Formula  Space group  Case  Theory  Result  expt.
CrHfNSe2  R-3m  -  r2SCAN+rVV10  density 7.64 g/cm³; energy above competing phases 18 meV/atom; cohesive energy 5.50 eV/atom  -
Ga4GeSb2Se  I-42m  -  r2SCAN+rVV10  density 5.39 g/cm³; energy above competing phases 27 meV/atom; cohesive energy 3.31 eV/atom  -
Fe2Cr2O9  P-1  -  r2SCAN+U+rVV10  density 3.66 g/cm³; energy above competing phases 59 meV/atom  -
Mn2NiCuAl2  C2/m  -  DFT-r2SCAN  density 5.86 g/cm³; energy above competing phases 69 meV/atom; cohesive energy 4.00 eV/atom; states at Fermi level 0.52 per eV per atom  -
Mg3Ni2Fe3GaO11  R3m  -  r2SCAN+U  density 4.66 g/cm³; energy above competing phases 110 meV/atom  -
BaGe2NbN5  P2_12_12_1  -  r2SCAN+rVV10  density 5.35 g/cm³; energy above competing phases 18 meV/atom; cohesive energy 5.32 eV/atom  -
Nb4CrC4  I4/m  -  DFT-r2SCAN  density 7.15 g/cm³; energy above competing phases 28 meV/atom; cohesive energy 7.18 eV/atom; states at Fermi level 0.32 per eV per atom  -
BaZn4  I4/mmm  NM calculation  DFT-r2SCAN  density 6.02 g/cm³; cohesive energy 1.78 eV/atom; states at Fermi level 0.587 per eV per atom  -
Cu4SnO4  P1  -  r2SCAN+rVV10  density 7.32 g/cm³; energy above competing phases 80 meV/atom; cohesive energy 4.42 eV/atom; states at Fermi level 0.12 per eV per atom  -
ZrMoO5  P21/c  -  r2SCAN+rVV10  density 4.99 g/cm³; energy above competing phases 15 meV/atom; cohesive energy 6.56 eV/atom  -
LiAlH4 (lithium aluminium hydride)  Pnma  -  DFT-r2SCAN  density 0.92 g/cm³; energy above competing phases 40 meV/atom; cohesive energy 2.61 eV/atom  LiAlH4 (P21/c): cohesive energy 1472.7 kJ/mol, or 2.5439 eV per atom (standard enthalpy of atomisation at 298 K); LiAlH4 (monoclinic, P21/c): density 0.917 g/cm³
SnRuTeO7  C2  -  r2SCAN+rVV10  density 6.77 g/cm³; cohesive energy 4.57 eV/atom  -